DFT results

With r2SCAN meta-GGA, we obtain for ErRuSi (space group P4/nmm) a mass per unit volume of 8.78 g/cm3, an energy relative to competing phases of 10 meV atom⁻¹ and a density of states at the Fermi energy of 0.55 per eV per atom.

With r2SCAN meta-GGA, we obtain for PaPd3B (space group Pm-3m) (no spin) a mass per unit volume of 11.47 g/cm3, an atomisation energy per atom of 5.22 eV per atom and a density of states at the Fermi energy of 1.277 per eV per atom.